Computed values

Q: What does TM give for VIr<sub>5</sub> (#123)?
A: The calculated band gap is 0.00 eV.

Q: What does GGA-PBEsol give for TeO<sub>3</sub> (#182) (remark: doubtful: two programs disagree under PBEsol)?
A: The calculated smallest direct gap is 0.381 eV.

Experimentally, SrO (Fm-3m) has a static permittivity of 13.1 (rocksalt).
Task: estimate the GGA-PBEsol result for B1 SrO.
Answer: static dielectric constant 19.2

Q: What does HSE give for Cd<sub>4</sub>Zn<sub>2</sub>SeS<sub>3</sub>Te<sub>2</sub> (#5) ((001)-plane biaxial strain: -1.5%)?
A: The calculated smallest direct gap is 1.526 eV, the energy relative to the unstrained cell is 2.264 meV/atom and the mean in-plane stress, positive in tension is -0.908 GPa.

Q: What does GGA-PBEsol give for BaAlGaSe<sub>4</sub> (#40) (+3% [001] uniaxial strain)?
A: The lowest optical phonon at the zone centre (negative if imaginary) is 35.11 cm⁻¹, the mean electronic relative permittivity is 5.860 and the long-wavelength refractive index (mean over directions) is 2.421.

Q: What does GGA-PBEsol give for MnCo2Ga3 (P4/mmm)?
A: The volume is 11.9 Å³ per atom.

Q: What does HSE give for Pb5HgSe3Te3 (P3m1)?
A: The volume is 30.7 Å³ per atom.

Task: estimate the TM result for Ti<sub>2</sub>RuSi<sub>2</sub> (#71) (+1.6% biaxial (001) strain at constant perpendicular cell length).
Answer: density of states within about 0.2 eV of the Fermi level 0.704 states/eV per atom, energy relative to the unstrained cell 10.90 meV/atom and mean in-plane stress, positive in tension 7.678 GPa

Task: estimate the GGA-PBEsol result for CdZn<sub>3</sub>SeTe<sub>3</sub> (#160).
Answer: formation energy -0.43 eV per atom

Task: estimate the TASK result for C54 TiGe<sub>2</sub> (-1% [001] uniaxial strain).
Answer: density of states within about 0.2 eV of the Fermi level 0.298 states/eV per atom

Task: estimate the PET-MAD-S 1.6 (machine-learned potential) result for Mg<sub>2</sub>Be<sub>3</sub>S<sub>4</sub>Se (#44).
Answer: volume 18.1 Å³ per atom

Q: What does r2SCAN+D4 give for Ag<sub>4</sub>C<sub>2</sub>SO<sub>5</sub> (#6)?
A: The formation energy is -0.73 eV per atom.

Task: estimate the r²SCAN result for Mo2WRu3Ni6 (C2/m) (-3.6% biaxial strain in the (001) plane) (remark: without LO-TO splitting).
Answer: highest zone-center phonon frequency 305 cm⁻¹

Q: What does r²SCAN give for ordered Ba<sub>0.25</sub>Ca<sub>0.75</sub>S (#65)?
A: The formation energy is -2.41 eV per atom.

Q: What does HSE give for SnBeSe<sub>2</sub> (#186)?
A: The calculated band gap is 0.47 eV.

Q: What does SG4 give for CsK2InCl6 (R3) (+2% biaxial strain in the (0001) plane, other dimensions held)?
A: The calculated smallest direct gap is 3.889 eV.